First-principles data

When ordered Si$_{1.5}$Sn$_{0.5}$C (space group Cm) is calculated with rSCAN, the calculated band gap is 0.00 eV.